First-principles data

- unsupported (010) nanosheet comprising 4 cationic layers of orthorhombic Pbcn-HfO2, indexed on a 4.9 × 5.7 × 5.2 Å cell, bare: one-shot HSE06 on r2SCAN+rVV10 orbitals and geometries (remark: not checked against measurements; the k-mesh can miss a band edge) Eea relative to the bulk conduction-band edge (mean of both sides) 2.03 eV
- unsupported (110) nanosheet comprising 8 cationic layers of m-Hf0.5Zr0.5O2 (P21/c), Hf and Zr in alternate planes, with 3 × (O replaced by 2 F) on each face per 38 Å² cell: one-shot HSE06 on r2SCAN+rVV10 orbitals and geometries (remark: not checked against measurements; the k-mesh can miss a band edge) EA (bulk band edge, higher-vacuum-level surface) 5.12 eV, EA (bulk band edge, lower-vacuum-level surface) 4.95 eV
- a free-standing (110) film of 6 cation layers cut from tetragonal (P42/nmc) ZrO2, indexed on a 3.6 × 3.6 × 5.2 Å cell, with 4 H2O taken up on each face per 26 Å² cell: one-shot HSE06 on r2SCAN+rVV10 orbitals and geometries (remark: not checked against measurements; some molecules are loosely bound and turn easily; sensitive to the arrangement of H; the k-mesh can miss a band edge) Eea relative to the bulk conduction-band edge (mean of both sides) 1.63 eV